Computed values

| Formula | Case | Theory | Defect's donor level, below the conduction-band bottom [eV] | Defect's acceptor level, above the valence-band top [eV] | Defect's deepest level, from the nearer band edge [eV] |
|---|---|---|---|---|---|
| triclinic WO3 | substitutional Ru impurity at the W site (RuW) | r²SCAN, against HSE06's band edges | 1.71 | 1.65 | 1.32 |
| rhombohedral C60 polymer (C) | substitutional Cu dopant (CuC) | r²SCAN+rVV10, against HSE06's band edges | 0.92 | 1.17 | 0.40 |